Computed values

methylated amorphous SiO2 (a model of SiOCH), with 2.8 Si-CH3 and 1.4 OH per nm², 1,2,4-triazole adsorbed, 1.45 nm² cell by transition-state theory on rev-vdW-DF2//r²SCAN+rVV10 (remark: not checked against measurements; one patch of a glass that a learned potential made; the slab may have a lower form) => Arrhenius activation energy Ea,des for desorption of the intact molecule, T = 250 °C 0.85 eV, 150 °C rate constant for desorption as the intact molecule, as log10(k/s⁻¹) 7.1, 250 °C rate constant for desorption as the intact molecule, as log10(k/s⁻¹) 9.0, 350 °C rate constant for desorption as the intact molecule, as log10(k/s⁻¹) 10.3, 450 °C rate constant for desorption as the intact molecule, as log10(k/s⁻¹) 11.3
amorphous Si₃N₄ with 4.3×10¹⁴ cm⁻² NH₂ and 4.3×10¹⁴ cm⁻² NH, (cyclopentadienyl)tris(dimethylamido)zirconium adsorbed, 1.16 nm² supercell by transition-state theory on optB88-vdW//r²SCAN+rVV10 (remark: not checked against measurements; one patch of a glass that a learned potential made; the slab has a lower form) => Arrhenius activation energy Ea,des for desorption of the intact molecule, T = 250 °C 1.18 eV, 150 °C rate constant for desorption as the intact molecule, as log10(k/s⁻¹) 4.9, 250 °C rate constant for desorption as the intact molecule, as log10(k/s⁻¹) 7.7, 350 °C rate constant for desorption as the intact molecule, as log10(k/s⁻¹) 9.5, 450 °C rate constant for desorption as the intact molecule, as log10(k/s⁻¹) 10.8